Crystal; Space group; System; Functional; Result
Cu₂InCrS₄; Pm, no. 6; -; r2SCAN; enthalpy of formation -0.64 eV atom⁻¹
Y3Pd4Ag4Sb4; P-43m; -; a learned potential, quasi-harmonic to first order, on a structure that the potential relaxed and DFT didn't; coefficient of linear thermal expansion parallel to c at 300 K (machine learning force field) 13.3 ×10⁻⁶ K⁻¹
Cs₂Au₂Cl₅; P1̄, no. 2; -; r2SCAN; "smallest principal plasma frequency 0.01 eV; ρλ product 113.9 10⁻¹⁶ Ω m²"
cubic perovskite BaNbO₃; -; -; linear response in r2SCAN; electron-phonon coupling strength 0.20
BaSn(PO₄)₂; R3̄, no. 148; -; PBEsol, quasi-harmonic to first order; "direction-averaged linear CTE at 300 K from PBEsol 17.3 ×10⁻⁶ K⁻¹; mean linear CTE (300–1000 K, PBEsol) 18.4 ×10⁻⁶ K⁻¹; PBEsol Grüneisen parameter γ at 300 K 1.23; thermal pressure coefficient αK_T at 300 K (PBEsol) 2.65 MPa/K"
TlPSe₂S; Immm, no. 71; -; r2SCAN+rVV10; cell volume per atom 26.3 Å³ per atom
AuThN; P4/nmm, no. 129; -; r2SCAN, from the Fermi surface; average Drude plasma frequency 4.28 eV
ThTe₂I₂; C2/m, no. 12; -; r2SCAN+D4; "electron density-of-states effective mass 1.51 m_0; closest approach in energy of the next band to the lowest conduction band in the vicinity of the CBM 0.61 eV; smallest principal value of the conduction-band effective mass tensor 0.18 m_0; effective electron mass m_n* in the direction of largest mass 3.76 m_0; splitting between the lowest and next conduction bands at the conduction band minimum 0.75 eV; density of states effective mass of holes m_dh 4.68 m_0"
Cs₂Ag₂ZrTe₄; P4₂/mcm, no. 132; -; r2SCAN; magnetic moment per atom 0.00 μB per atom
SrSn₂BrF₅; P4mm, no. 99; -; r2SCAN+rVV10; "density ρ 5.44 g/cm³; energy relative to competing phases 5 meV/atom; atomisation energy per atom 4.44 eV atom⁻¹"
NaAgI₂; Pmn2₁, no. 31; -; r2SCAN, of the electrons alone, at long wavelengths; "refr. index 1.841; refractive index anisotropy (Δn) 0.054"
CaAuZn₂P₂; P6₃/mmc, no. 194; -; PBEsol; "density ρ 6.34 g/cm³; total DOS at the Fermi energy 0.13 per eV per atom"
KZnAs; P6₃/mmc, no. 194; -; PBEsol; "Raman shift of the strongest line above 50 cm⁻¹ 243 cm⁻¹; highest zone-centre vibrational wavenumber excluding the longitudinal-optical (LO) shift 243 cm⁻¹"
KSbSe₂; Cc, no. 9; -; r2SCAN+rVV10; magnetic moment per atom 0.00 μB per atom
KCuS; Pnma, no. 62; -; r2SCAN+rVV10; static dielectric constant 5.8
PbBi₂Te₄; R3̄m, no. 166; temperature: 300; Boltzmann equation in PET-MAD (on a structure that the potential relaxed and DFT didn't); "direction-averaged lattice thermal conductivity at 300 K from the phonon BTE with a machine-learning interatomic potential 1.10 W/(m K); κ_L along the highest-κ_L direction (BTE, MLIP, 300 K) 1.40 W/(m K); smallest eigenvalue of κ_lat (ML potential, phonon BTE, T = 300 K) 0.50 W/(m K); κ_L anisotropy (max/min) at 300 K from the phonon BTE with an ML potential 2.98; average isotopically pure lattice thermal conductivity at 300 K (BTE, machine-learning potential) 1.10 W/(m K); mean frequency-normalised phonon linewidth at 300 K from MLIP-based Boltzmann transport 3.3 %"